{"formula": "HfSn2S6", "sg": "No. 162", "xc": "r2SCAN+D3(BJ)", "isotropic shear modulus μ (Hill approximation) [GPa]": 20.74, "isotropic Young's modulus in the Voigt–Reuss–Hill (VRH) scheme [GPa]": 51.94, "elastic stiffness constant C11 [GPa]": 126.5, "elastic stiffness constant C12 [GPa]": 36.89, "elastic stiffness constant C13 [GPa]": 10.27}
{"formula": "MoPt3", "sg": "No. 47", "xc": "MACE-MPA-0 (machine-learned potential)", "isotropic shear modulus μ (Hill approximation) [GPa]": 113.2, "isotropic Young's modulus in the Voigt–Reuss–Hill (VRH) scheme [GPa]": 299.6, "energy per atom referenced to the Pmmn structure [meV atom⁻¹]": 46.86, "ν_VRH": 0.324, "v_L (polycrystal) [km s⁻¹]": 4.866, "transverse acoustic velocity v_T in polycrystalline form [km s⁻¹]": 2.484}
{"formula": "TaAu2Cu", "sg": "P4/mmm", "xc": "EAM (force field)", "remark": "doubtful: it relaxed to a cell whose proportions differ from the given one's by over 8%", "isotropic shear modulus μ (Hill approximation) [GPa]": 20.49, "isotropic Young's modulus in the Voigt–Reuss–Hill (VRH) scheme [GPa]": 58.23, "elastic stiffness constant C11 [GPa]": 123.6, "elastic stiffness constant C12 [GPa]": 120.1, "elastic stiffness constant C13 [GPa]": 137.2, "elastic stiffness constant C33 [GPa]": 175.5}
{"formula": "CdIn4Sb4S", "sg": "No. 160", "xc": "PET-OMat-S (machine-learned potential)", "isotropic shear modulus μ (Hill approximation) [GPa]": 15.74, "isotropic Young's modulus in the Voigt–Reuss–Hill (VRH) scheme [GPa]": 41.64, "elastic stiffness constant C11 [GPa]": 64.00, "elastic stiffness constant C12 [GPa]": 28.96, "elastic stiffness constant C13 [GPa]": 23.30, "elastic stiffness constant C33 [GPa]": 73.71}
{"formula": "GaIn3AlN5", "sg": "R3m", "xc": "PBEsol", "isotropic shear modulus μ (Hill approximation) [GPa]": 64.53, "isotropic Young's modulus in the Voigt–Reuss–Hill (VRH) scheme [GPa]": 169.6, "elastic stiffness constant C11 [GPa]": 251.8, "elastic stiffness constant C12 [GPa]": 102.1, "elastic stiffness constant C13 [GPa]": 88.47, "elastic stiffness constant C33 [GPa]": 312.9}
{"formula": "MnGeF6", "sg": "No. 2", "xc": "r2SCAN", "isotropic shear modulus μ (Hill approximation) [GPa]": 25.97, "isotropic Young's modulus in the Voigt–Reuss–Hill (VRH) scheme [GPa]": 57.27, "frequency of the highest optical mode at Γ in the computed cell [cm^-1]": 638.7, "largest local magnetic moment (spin contribution) [μB]": 4.449, "ν_VRH": 0.103, "v_L (polycrystal) [km s⁻¹]": 3.859}
{"formula": "YbAg2", "sg": "Fd-3m", "xc": "PET-OMat-S (machine-learned potential)", "isotropic shear modulus μ (Hill approximation) [GPa]": 18.68, "isotropic Young's modulus in the Voigt–Reuss–Hill (VRH) scheme [GPa]": 51.81, "elastic stiffness constant C11 [GPa]": 93.95, "elastic stiffness constant C12 [GPa]": 67.21, "elastic stiffness constant C44 [GPa]": 23.38, "ν_VRH": 0.387}
{"formula": "Co3Ni3Sn2", "sg": "No. 6", "xc": "MACE-MPA-0 (machine-learned potential)", "isotropic shear modulus μ (Hill approximation) [GPa]": 56.56, "isotropic Young's modulus in the Voigt–Reuss–Hill (VRH) scheme [GPa]": 152.1, "ν_VRH": 0.345, "v_L (polycrystal) [km s⁻¹]": 5.037, "transverse acoustic velocity v_T in polycrystalline form [km s⁻¹]": 2.450, "Debye temperature (elastic) [K]": 348.5}
{"formula": "Rb3MnH6", "sg": "No. 225", "xc": "PET-OMat-S (machine-learned potential)", "isotropic shear modulus μ (Hill approximation) [GPa]": 13.86, "isotropic Young's modulus in the Voigt–Reuss–Hill (VRH) scheme [GPa]": 34.13, "elastic stiffness constant C11 [GPa]": 46.75, "elastic stiffness constant C12 [GPa]": 8.36, "elastic stiffness constant C44 [GPa]": 11.12, "ν_VRH": 0.231}
{"formula": "wurtzite zinc polonide", "xc": "PET-MAD-S 1.6 (machine-learned potential)", "isotropic shear modulus μ (Hill approximation) [GPa]": 18.51, "isotropic Young's modulus in the Voigt–Reuss–Hill (VRH) scheme [GPa]": 48.44, "relative energy vs. the sphalerite-type polymorph [meV atom⁻¹]": 6.30, "ν_VRH": 0.308, "v_L (polycrystal) [km s⁻¹]": 3.048, "transverse acoustic velocity v_T in polycrystalline form [km s⁻¹]": 1.604}
{"formula": "CaLaPt2Si4", "sg": "No. 38", "xc": "PET-OMat-S (machine-learned potential)", "isotropic shear modulus μ (Hill approximation) [GPa]": 43.43, "isotropic Young's modulus in the Voigt–Reuss–Hill (VRH) scheme [GPa]": 114.4, "ν_VRH": 0.317, "v_L (polycrystal) [km s⁻¹]": 4.715, "transverse acoustic velocity v_T in polycrystalline form [km s⁻¹]": 2.442, "Debye temperature (elastic) [K]": 302.8}
{"formula": "ordered InP0.5As0.5", "sg": "No. 156", "xc": "PBEsol", "isotropic shear modulus μ (Hill approximation) [GPa]": 28.32, "isotropic Young's modulus in the Voigt–Reuss–Hill (VRH) scheme [GPa]": 73.44, "elastic stiffness constant C11 [GPa]": 101.5, "elastic stiffness constant C12 [GPa]": 45.02, "elastic stiffness constant C13 [GPa]": 32.90, "elastic stiffness constant C33 [GPa]": 116.9}
{"formula": "thallium antimony telluride (TlSbTe2)", "sg": "No. 160", "xc": "PBEsol", "isotropic shear modulus μ (Hill approximation) [GPa]": 16.82, "isotropic Young's modulus in the Voigt–Reuss–Hill (VRH) scheme [GPa]": 43.41, "elastic stiffness constant C11 [GPa]": 54.01, "elastic stiffness constant C12 [GPa]": 23.00, "elastic stiffness constant C13 [GPa]": 25.31, "elastic stiffness constant C33 [GPa]": 56.41}
{"formula": "TaW2", "sg": "P63/mmc", "xc": "EAM (force field)", "isotropic shear modulus μ (Hill approximation) [GPa]": 95.91, "isotropic Young's modulus in the Voigt–Reuss–Hill (VRH) scheme [GPa]": 253.3, "elastic stiffness constant C11 [GPa]": 380.9, "elastic stiffness constant C12 [GPa]": 165.3, "elastic stiffness constant C13 [GPa]": 168.3, "elastic stiffness constant C33 [GPa]": 354.3}
{"formula": "Zr8C4O", "sg": "No. 115", "xc": "SevenNet-0 (machine-learned potential)", "isotropic shear modulus μ (Hill approximation) [GPa]": 59.73, "isotropic Young's modulus in the Voigt–Reuss–Hill (VRH) scheme [GPa]": 158.0, "elastic stiffness constant C11 [GPa]": 330.4, "elastic stiffness constant C12 [GPa]": 98.03, "elastic stiffness constant C13 [GPa]": 91.48, "elastic stiffness constant C33 [GPa]": 176.0}
{"formula": "Ba4HgPb2", "sg": "R-3m", "case": "on the lattice of Sr4HgPb2", "xc": "PBEsol", "isotropic shear modulus μ (Hill approximation) [GPa]": 12.26, "isotropic Young's modulus in the Voigt–Reuss–Hill (VRH) scheme [GPa]": 33.17, "elastic stiffness constant C11 [GPa]": 58.00, "elastic stiffness constant C12 [GPa]": 34.81, "elastic stiffness constant C13 [GPa]": 24.92, "elastic stiffness constant C33 [GPa]": 53.20}
{"formula": "sodium oxide (Na2O)", "sg": "No. 136", "xc": "MACE-MPA-0 (machine-learned potential)", "isotropic shear modulus μ (Hill approximation) [GPa]": 14.82, "isotropic Young's modulus in the Voigt–Reuss–Hill (VRH) scheme [GPa]": 38.45, "elastic stiffness constant C11 [GPa]": 35.76, "elastic stiffness constant C12 [GPa]": 31.14, "elastic stiffness constant C13 [GPa]": 19.46, "elastic stiffness constant C33 [GPa]": 80.64}
{"formula": "L12 AgCu3", "case": "same cell size and shape as PdCu3", "xc": "HSE06", "isotropic shear modulus μ (Hill approximation) [GPa]": 50.50, "isotropic Young's modulus in the Voigt–Reuss–Hill (VRH) scheme [GPa]": 136.2, "elastic stiffness constant C11 [GPa]": 183.2, "elastic stiffness constant C12 [GPa]": 133.2, "elastic stiffness constant C44 [GPa]": 80.65, "ν_VRH": 0.349}
{"formula": "Ti3Ni3PtSb4", "sg": "Cm", "xc": "SevenNet-0 (machine-learned potential)", "isotropic shear modulus μ (Hill approximation) [GPa]": 31.21, "isotropic Young's modulus in the Voigt–Reuss–Hill (VRH) scheme [GPa]": 84.90, "ν_VRH": 0.360, "v_L (polycrystal) [km s⁻¹]": 4.286, "transverse acoustic velocity v_T in polycrystalline form [km s⁻¹]": 2.004, "Debye temperature (elastic) [K]": 249.7}
{"formula": "AgPd5AlGa", "sg": "No. 107", "xc": "PET-OMat-S (machine-learned potential)", "isotropic shear modulus μ (Hill approximation) [GPa]": 44.53, "isotropic Young's modulus in the Voigt–Reuss–Hill (VRH) scheme [GPa]": 120.6, "elastic stiffness constant C11 [GPa]": 196.6, "elastic stiffness constant C12 [GPa]": 93.74, "elastic stiffness constant C13 [GPa]": 124.7, "elastic stiffness constant C33 [GPa]": 164.0}
{"formula": "Mo2Cu3", "sg": "P4/nmm", "xc": "PET-OMat-S (machine-learned potential)", "isotropic shear modulus μ (Hill approximation) [GPa]": 22.47, "isotropic Young's modulus in the Voigt–Reuss–Hill (VRH) scheme [GPa]": 64.65, "elastic stiffness constant C11 [GPa]": 290.1, "elastic stiffness constant C12 [GPa]": 122.2, "elastic stiffness constant C13 [GPa]": 144.7, "elastic stiffness constant C33 [GPa]": 200.3}
{"formula": "FeRh2Ag", "sg": "P4/mmm", "xc": "SevenNet-0 (machine-learned potential)", "remark": "not the ground state; doubtful: it relaxed to a cell whose proportions differ from the given one's by over 8%", "isotropic shear modulus μ (Hill approximation) [GPa]": 49.78, "isotropic Young's modulus in the Voigt–Reuss–Hill (VRH) scheme [GPa]": 133.8, "elastic stiffness constant C11 [GPa]": 197.1, "elastic stiffness constant C12 [GPa]": 97.11, "elastic stiffness constant C13 [GPa]": 125.0, "elastic stiffness constant C33 [GPa]": 200.2}
{"formula": "Mn2Fe3Ga3", "sg": "No. 47", "xc": "MACE-MPA-0 (machine-learned potential)", "isotropic shear modulus μ (Hill approximation) [GPa]": 47.77, "isotropic Young's modulus in the Voigt–Reuss–Hill (VRH) scheme [GPa]": 126.8, "ν_VRH": 0.327, "v_L (polycrystal) [km s⁻¹]": 4.871, "transverse acoustic velocity v_T in polycrystalline form [km s⁻¹]": 2.471, "Debye temperature (elastic) [K]": 351.5}
{"formula": "Hf2ZrNbO8", "sg": "No. 111", "xc": "MACE-MPA-0 (machine-learned potential)", "isotropic shear modulus μ (Hill approximation) [GPa]": 37.63, "isotropic Young's modulus in the Voigt–Reuss–Hill (VRH) scheme [GPa]": 106.9, "elastic stiffness constant C11 [GPa]": 408.8, "elastic stiffness constant C12 [GPa]": 159.4, "elastic stiffness constant C13 [GPa]": 143.7, "elastic stiffness constant C33 [GPa]": 321.1}
{"formula": "BiVF6", "sg": "R-3", "xc": "SevenNet-l3i5 (machine-learned potential)", "isotropic shear modulus μ (Hill approximation) [GPa]": 10.10, "isotropic Young's modulus in the Voigt–Reuss–Hill (VRH) scheme [GPa]": 19.96, "elastic stiffness constant C11 [GPa]": 19.51, "elastic stiffness constant C12 [GPa]": -10.79, "elastic stiffness constant C13 [GPa]": 6.05, "elastic stiffness constant C33 [GPa]": 36.84}
{"formula": "Co3Pd2", "sg": "No. 164", "xc": "PET-OMat-S (machine-learned potential)", "isotropic shear modulus μ (Hill approximation) [GPa]": 61.99, "isotropic Young's modulus in the Voigt–Reuss–Hill (VRH) scheme [GPa]": 166.9, "elastic stiffness constant C11 [GPa]": 292.3, "elastic stiffness constant C12 [GPa]": 150.1, "elastic stiffness constant C13 [GPa]": 113.3, "elastic stiffness constant C33 [GPa]": 295.7}
{"formula": "tritin octafluoride (Sn3F8)", "sg": "No. 14", "xc": "r2SCAN+rVV10", "isotropic shear modulus μ (Hill approximation) [GPa]": 18.12, "isotropic Young's modulus in the Voigt–Reuss–Hill (VRH) scheme [GPa]": 45.76, "ν_VRH": 0.263}
{"formula": "PtAg5", "sg": "No. 189", "xc": "MACE-MPA-0 (machine-learned potential)", "isotropic shear modulus μ (Hill approximation) [GPa]": 33.63, "isotropic Young's modulus in the Voigt–Reuss–Hill (VRH) scheme [GPa]": 90.90, "elastic stiffness constant C11 [GPa]": 146.7, "elastic stiffness constant C12 [GPa]": 84.50, "elastic stiffness constant C13 [GPa]": 68.52, "elastic stiffness constant C33 [GPa]": 182.5}
{"formula": "ZrTi2Pt", "sg": "No. 40", "xc": "MACE-MPA-0 (machine-learned potential)", "isotropic shear modulus μ (Hill approximation) [GPa]": 45.03, "isotropic Young's modulus in the Voigt–Reuss–Hill (VRH) scheme [GPa]": 123.6, "ν_VRH": 0.372, "v_L (polycrystal) [km s⁻¹]": 4.943, "transverse acoustic velocity v_T in polycrystalline form [km s⁻¹]": 2.230, "Debye temperature (elastic) [K]": 288.3}
{"formula": "RhNiCuAl", "sg": "No. 47", "xc": "PET-OMat-S (machine-learned potential)", "isotropic shear modulus μ (Hill approximation) [GPa]": 66.00, "isotropic Young's modulus in the Voigt–Reuss–Hill (VRH) scheme [GPa]": 176.1, "ν_VRH": 0.334, "v_L (polycrystal) [km s⁻¹]": 5.622, "transverse acoustic velocity v_T in polycrystalline form [km s⁻¹]": 2.807, "Debye temperature (elastic) [K]": 404.0}
{"formula": "NbS", "sg": "P4/nmm", "xc": "SevenNet-0 (machine-learned potential)", "isotropic shear modulus μ (Hill approximation) [GPa]": 29.48, "isotropic Young's modulus in the Voigt–Reuss–Hill (VRH) scheme [GPa]": 78.80, "elastic stiffness constant C11 [GPa]": 137.6, "elastic stiffness constant C12 [GPa]": 79.00, "elastic stiffness constant C13 [GPa]": 63.41, "elastic stiffness constant C33 [GPa]": 80.05}
{"formula": "Eu2In6Cd", "sg": "No. 164", "xc": "MACE-MPA-0 (machine-learned potential)", "isotropic shear modulus μ (Hill approximation) [GPa]": 13.19, "isotropic Young's modulus in the Voigt–Reuss–Hill (VRH) scheme [GPa]": 35.46, "elastic stiffness constant C11 [GPa]": 54.93, "elastic stiffness constant C12 [GPa]": 28.77, "elastic stiffness constant C13 [GPa]": 28.39, "elastic stiffness constant C33 [GPa]": 59.61}